Within r²SCAN+rVV10 + transition-state theory with a kT/h prefactor, an intact Ge-O bond near the HfO2/Ge interface on the (001) face (0.0 Å into the Ge from interface 1, the upper (001) face of Ge against HfO2, total charge 0, reaction: Ge-O + H2 → Ge-H + H-O) (remark: one path at one site in one model; the bonds that change differ from those named; an end point may not be fully relaxed; not checked against measurements) is found to have a log10 of the ZPE-corrected forward rate constant in s⁻¹ at 125 °C of -8.6, a log10 of the ZPE-corrected forward rate constant in s⁻¹ at 400 °C of 0.4, a log10 of the backward rate constant in s⁻¹, including ZPE correction, at 125 °C of -5.7 and a log10 of the backward rate constant in s⁻¹, including ZPE correction, at 400 °C of 2.1.
Within r²SCAN+rVV10 + transition-state theory with a kT/h prefactor, a Ga DB backed by three N atoms near the GaN(0001)/HfO2 interface (0.7 Å into the GaN from interface 1, the Ga face, (0001), of GaN against HfO2, total charge 0, reaction: Ga• + HF → Ga-F + H) (remark: one path at one site in one model; the released atom ends up bonded, not free; not checked against measurements) is found to have a log10 of the ZPE-corrected forward rate constant in s⁻¹ at 125 °C of 4.9 and a log10 of the ZPE-corrected forward rate constant in s⁻¹ at 400 °C of 8.4.
Within HISS + transition-state theory with a kT/h prefactor, a regular Si–O bond in the interfacial region of SiO2 on 4H-SiC(11-20) (0.2 Å into the 4H-SiC from interface 1, total charge 0, reaction: Si-O + H2O → Si-OH + H-O) (remark: one path at one site in one model; may include a change elsewhere in the stack; not checked against measurements) is found to have a log10 of the ZPE-corrected forward rate constant in s⁻¹ at 125 °C of -30.8 and a log10 of the ZPE-corrected forward rate constant in s⁻¹ at 400 °C of -12.7.
Within HISS + transition-state theory with a kT/h prefactor, a regular Ga-O bond near the interface of Al2O3 on In0.5Ga0.5As(110) (0.0 Å into the amorphous Al2O3 from interface 1, the upper (110) face of In0.5Ga0.5As against Al2O3, total charge 0, reaction: Ga-O + H2 → Ga-H + H-O) (remark: one path at one site in one model; not checked against measurements) is found to have a log10 of the ZPE-corrected forward rate constant in s⁻¹ at 125 °C of 4.9, a log10 of the ZPE-corrected forward rate constant in s⁻¹ at 400 °C of 8.4, a log10 of the backward rate constant in s⁻¹, including ZPE correction, at 125 °C of 9.1 and a log10 of the backward rate constant in s⁻¹, including ZPE correction, at 400 °C of 10.9.
a normal Si-Si bond near the SiO2/Si0.5Ge0.5(001) interface (relaxed Si0.5Ge0.5) (0.7 Å into the Si0.5Ge0.5 from interface 2, total charge 0, reaction: Si-Si + H2O → Si-OH + H-Si) was studied in HISS + transition-state theory with a kT/h prefactor (remark: one path at one site in one model; not checked against measurements), where its log10 of the ZPE-corrected forward rate constant in s⁻¹ at 125 °C equals -11.2, its log10 of the ZPE-corrected forward rate constant in s⁻¹ at 400 °C equals -1.1, its log10 of the backward rate constant in s⁻¹, including ZPE correction, at 125 °C equals -9.2 and its log10 of the backward rate constant in s⁻¹, including ZPE correction, at 400 °C equals 0.1.
an O vacancy near the interface of monoclinic HfO2(001) on amorphous SiO2 (2.2 Å into the amorphous SiO2 from interface 1, total charge 0, reaction: among the atoms of Si-Si + HCl, a step that breaks Si-Si and Cl-H and forms Hf-Cl, Hf-O, Si-Cl, Si-O and Si-H) was studied in HISS + transition-state theory with a kT/h prefactor (remark: one path at one site in one model; a more direct path may be much lower; HSE06 and r2SCAN have different tops; r2SCAN's zero-point terms may not suit the hybrids; not checked against measurements), where its log10 of the ZPE-corrected forward rate constant in s⁻¹ at 125 °C equals 0.5, its log10 of the ZPE-corrected forward rate constant in s⁻¹ at 400 °C equals 5.8, its log10 of the backward rate constant in s⁻¹, including ZPE correction, at 125 °C equals -30.6 and its log10 of the backward rate constant in s⁻¹, including ZPE correction, at 400 °C equals -12.6.
a threefold-coordinated N with a dangling bond (bonded to two Ga and one Al) near Si3N4/Al0.25Ga0.75N interfaces on polar Al0.25Ga0.75N faces (0.8 Å into the Al0.25Ga0.75N from interface 2, the N face, (000-1), of Al0.25Ga0.75N against Si3N4, total charge 0, reaction: N-H → bare N + H on a nearby anion) was studied in RPBE + transition-state theory with a kT/h prefactor (remark: one path at one site in one model; not checked against measurements), where its log10 of the ZPE-corrected forward rate constant in s⁻¹ at 125 °C equals -3.2, its log10 of the ZPE-corrected forward rate constant in s⁻¹ at 400 °C equals 3.6, its log10 of the backward rate constant in s⁻¹, including ZPE correction, at 125 °C equals 8.6 and its log10 of the backward rate constant in s⁻¹, including ZPE correction, at 400 °C equals 10.6.
an unsaturated bond on a Ge atom bonded to three other Ge atoms, close to the interface of GeO2 on Ge(001) (1.5 Å into the Ge from interface 2, total charge 0, reaction: Ge• + H2O → Ge-OH + H) was studied in r²SCAN+rVV10 + transition-state theory with a kT/h prefactor (remark: one path at one site in one model; more than one step, with one saddle converged; not checked against measurements), where its log10 of the ZPE-corrected forward rate constant in s⁻¹ at 125 °C equals -4.1 and its log10 of the ZPE-corrected forward rate constant in s⁻¹ at 400 °C equals 3.1.
Within HISS + transition-state theory with a kT/h prefactor, an O vacancy near the interface of HfSiO4 on Si(001) (7.1 Å into the amorphous HfSiO4 from interface 1, the upper (001) face of Si against HfSiO4, total charge +1, reaction: H in the O vacancy → the vacancy + H on a nearby anion) (remark: one path at one site in one model; not checked against measurements) is found to have a log10 of the ZPE-corrected forward rate constant in s⁻¹ at 125 °C of -23.2 and a log10 of the ZPE-corrected forward rate constant in s⁻¹ at 400 °C of -8.2.
Within HISS + transition-state theory with a kT/h prefactor, an O vacancy near the SiO2/Si(001) interface (model 3) (5.7 Å into the amorphous SiO2 from interface 1, total charge +1, reaction: Si-H-Si → Si-Si + H on a nearby anion) (remark: one path at one site in one model; not checked against measurements) is found to have a log10 of the ZPE-corrected forward rate constant in s⁻¹ at 125 °C of -21.4, a log10 of the ZPE-corrected forward rate constant in s⁻¹ at 400 °C of -7.1, a log10 of the backward rate constant in s⁻¹, including ZPE correction, at 125 °C of -9.1 and a log10 of the backward rate constant in s⁻¹, including ZPE correction, at 400 °C of 0.1.
Within r²SCAN + transition-state theory with a kT/h prefactor, an Ga3≡N• dangling bond near the Al2SiO5/GaN(0001) interface (1.0 Å into the GaN from interface 2, the N face, (000-1), of GaN against Al2SiO5, total charge 0, reaction: N-H → bare N + H on a nearby anion) (remark: one path at one site in one model; not checked against measurements) is found to have a log10 of the ZPE-corrected forward rate constant in s⁻¹ at 125 °C of -10.3 and a log10 of the ZPE-corrected forward rate constant in s⁻¹ at 400 °C of -0.6.
Within HISS + transition-state theory with a kT/h prefactor, an O vacancy near the interface of SiO2 deposited on the polar faces of GaN (1.1 Å into the amorphous SiO2 from interface 2, the N face, (000-1), of GaN against SiO2, total charge 0, reaction: Si-Si + HF → Si-F + H-Si) (remark: one path at one site in one model; more than one step, with one saddle converged; not checked against measurements) is found to have a log10 of the ZPE-corrected forward rate constant in s⁻¹ at 125 °C of -12.3, a log10 of the ZPE-corrected forward rate constant in s⁻¹ at 400 °C of -1.8, a log10 of the backward rate constant in s⁻¹, including ZPE correction, at 125 °C of -12.5 and a log10 of the backward rate constant in s⁻¹, including ZPE correction, at 400 °C of -1.9.